Simulation summary

Calculations on C2HgN2Se2 (#12) (on the lattice of C2HgN2S2) with rev-vdW-DF2 yield an average electron effective mass of 0.75 m_0.
With SG4, we obtain for KBa2BiO5 (Immm) an average electron effective mass of 0.75 m_0.
With r2SCAN, we obtain for YTaN2O (#154) an average electron effective mass of 0.84 m_0.
With LDA+U, we obtain for C20H8I2Mn2O8S2 (P-1) an average electron effective mass of 2.67 m_0.